First-principles data

- Sc3Mg5 [Cmmm, No. 65], neutral missing magnesium atom (V_Mg) (site 3 of 3), periodic cell with 32 atoms: DFT (PBEsol) near-Fermi-level density of states (DOS, window half-width ≈ 0.4 eV) 0.978 states/eV per atom
- IrTaSi [Pnma, No. 62], cadmium replacing tantalum (Cd_Ta), substitution level 1/8: DFT (PBEsol) near-Fermi-level density of states (DOS, window half-width ≈ 0.4 eV) 0.390 states/eV per atom
- BiSc4Te2Se [P2/m, No. 10], sulfur replacing selenium (S_Se), substitution level 1/4: hybrid DFT (HSE06) near-Fermi-level density of states (DOS, window half-width ≈ 0.4 eV) 0.323 states/eV per atom
- SnGaRh2Ta8 [P422, No. 89]: DFT (PBEsol) near-Fermi-level density of states (DOS, window half-width ≈ 0.4 eV) 0.859 states/eV per atom, GH 59.72 GPa, Hill-averaged Young's modulus 163.7 GPa, highest zone-center phonon frequency of the computed cell 307.5 cm^-1, ν (Hill average) 0.371, longitudinal wave velocity of the polycrystalline aggregate 4.441 km/s
- Ag3Ti2 [I4/mmm, No. 139]: HISS near-Fermi-level density of states (DOS, window half-width ≈ 0.4 eV) 0.410 states/eV per atom, spin polarization near the Fermi level 3.18 %, highest spin moment of any atom 1.231 μB
- Ge2Si3C3 [Pm, No. 6], boron replacing carbon (B_C) (site 1 of 3), substitution level 1/12: r2SCAN+SOC near-Fermi-level density of states (DOS, window half-width ≈ 0.4 eV) 0.095 states/eV per atom
- Bi3Sn3Cu5Au [P3m1, No. 156], silver replacing copper (Ag_Cu) (site 1 of 5), substitution level 1/15: DFT (PBEsol) near-Fermi-level density of states (DOS, window half-width ≈ 0.4 eV) 0.391 states/eV per atom
- PdSrAs [P6_3/mmc, No. 194], cobalt replacing palladium (Co_Pd), substitution level 1/8: HSE12s (remark: doubtful) near-Fermi-level density of states (DOS, window half-width ≈ 0.4 eV) 0.244 states/eV per atom
- Ti8O15 [P-1], F substituting for O (site 14 of 15), 1 in 30: MS0 near-Fermi-level density of states (DOS, window half-width ≈ 0.4 eV) 0.322 states/eV per atom, spin polarization near the Fermi level 56.97 %, cell spin magnetic moment 5 μB, highest spin moment of any atom 0.627 μB
- Ti4TaNb3Ru8 [R-3m], W substituting for Ti (site 1 of 2), 8.33% W: hybrid DFT (HSE06) near-Fermi-level density of states (DOS, window half-width ≈ 0.4 eV) 0.325 states/eV per atom
- SnZnRhRu [F-43m, No. 216], silver replacing zinc (Ag_Zn), substitution level 1/8: DFT (PBEsol) near-Fermi-level density of states (DOS, window half-width ≈ 0.4 eV) 0.437 states/eV per atom
- GaTi2 [Cmcm, No. 63]: optB86b-vdW near-Fermi-level density of states (DOS, window half-width ≈ 0.4 eV) 1.067 states/eV per atom
- Fe5Co3B4 [Cm], neutral B vacancy (next to 2 B, 1 Co and 7 Fe), 36-atom cell: DFT (r2SCAN) near-Fermi-level density of states (DOS, window half-width ≈ 0.4 eV) 0.553 states/eV per atom, spin polarization near the Fermi level -48.77 %, cell spin magnetic moment 48.31 μB, highest spin moment of any atom 2.769 μB
- ZrTa5Al2C4 [P-3m1]: optPBE-vdW near-Fermi-level density of states (DOS, window half-width ≈ 0.4 eV) 0.268 states/eV per atom
- InYMg [P-62m, No. 189]: r2SCAN+SOC near-Fermi-level density of states (DOS, window half-width ≈ 0.4 eV) 0.282 states/eV per atom
- Cu3Ag4 [I4mm, No. 107]: SOGGA near-Fermi-level density of states (DOS, window half-width ≈ 0.4 eV) 0.287 states/eV per atom